## rhombohedral In$_{3}$ScCd$_{2}$O$_{8}$ in R$\bar{3}$m
LDA results
mixing energy relative to CdIn$_{2}$O$_{4}$ and CdSc$_{2}$O$_{4}$ in the Fd$\bar{3}$m structure: 21.51 meV/atom